Calculated properties

Calculations on a N-for-C substitution (next to 6 V) in ZrV₃C₄ [R3̄m, no. 166] (1 in 16) with DFT (r2SCAN) yield an average DOS within approximately ±0.4 eV of the Fermi level of 0.422 states/eV per atom.